DFT results

- rocksalt zirconium monocarbide: DFT-PBE E_form -0.94 eV atom⁻¹ [experiment: formation enthalpy -184.6 kJ/mol (cubic, NaCl-type)]